DFT results

When P_Se in ordered GeSe0.25S0.75 (space group P-1) (atomically ordered alloy) is calculated with DD-RSH-CAM, the minimum P–Ge interatomic distance in charge state 0 is 2.38 Å, the off-center distance of the P dopant, charge state 0 is 0.13 Å, the minimum P–Ge interatomic distance in charge state -1 is 2.44 Å and the off-center distance of the P dopant, charge state -1 is 0.07 Å.